Compound; System; Functional; Remark; Transition-state destabilization relative to the clean surface, both energies referenced to the gas (positive = less stable) [eV]
reaction H2* + Cl* → HCl* + H* on Rh(111) precovered with 6.0 I per nm²; in-plane cell area 1.01 nm²; optB88-vdW//rev-vdW-DF2; "the same calculation in rev-vdW-DF2 missed its lab check on clean surfaces' barriers; DFT didn't follow the whole path; it binds differently on the clean surface; the clean surface's value is doubtful"; 0.25
conversion of adsorbed N₂H₄ to 2 NH₂ adsorbates on acac/Ru(0001) at a surface ligand density of 1.9 nm⁻²; 1.59 nm² cell, acac: acetylacetonate; RPBE//rev-vdW-DF2; the clean surface's cell may differ in width; -0.04
dissociation of adsorbed H₂ into 2 adsorbed H atoms on Ir(111) at a Si precoverage of 16.5 nm⁻²; in-plane cell area 1.03 nm²; rev-vdW-DF2; "this method missed its lab check on clean surfaces' barriers; the layer has a lower arrangement that the search missed; the layer is metastable; the clean surface's value is doubtful; it binds differently on the clean surface"; 0.62
reaction Mo(C6H6)2* + O* → Mo(C6H6)* + cyclo[CH(O)CHCHCHCHCH]* on Mo(110) precovered with 9.1 O per nm²; in-plane cell area 1.75 nm²; optB88-vdW//rev-vdW-DF2; "the same calculation in rev-vdW-DF2 missed its lab check on clean surfaces' barriers; the barrier may be far too high, as the path may not begin at the reactant's lowest pose; a lower path, on which other bonds change too, may exist; the clean surface's value is doubtful; DFT didn't follow the whole path; the clean surface's cell may differ in width; it binds differently on the clean surface"; 1.01
reaction H2* → 2 H* on Si-terminated tetragonal MoSi2(112) precovered with 14.5 O per nm²; in-plane cell area 1.24 nm²; rev-vdW-DF2; "this method missed its lab check on clean surfaces' barriers; the layer has a lower arrangement that the search missed; the surface itself rearranges; may include a further rebuilding of the surface; it binds differently on the clean surface"; 0.37
reaction Cu(acac)2* → Cu(acac)* + acac* on Al-terminated θ-CuAl2(001) precovered with 10.9 O per nm²; 1.83 nm² cell, acac: acetylacetonate; RPBE//rev-vdW-DF2; "the layer has a lower arrangement that the search missed; the surface itself rearranges; counts from the reactant's rearranged layer; the top may be too high, as its layer is in a higher form than the reactant's; only an estimate, as no saddle converged; it binds differently on the clean surface; the clean surface's cell may differ in width; the clean surface's value is doubtful; further bonds break past the saddle"; 1.25
Cl loss from SiH₂Cl₂* to give SiH₂Cl* and Cl* on the Si-terminated (111) facet of CoSi₂ already carrying 16.1 Si adatoms per nm²; in-plane cell area 1.12 nm²; rev-vdW-DF2; "this method missed its lab check on clean surfaces' barriers; the clean surface was searched harder than the layer; it binds differently on the clean surface"; -0.08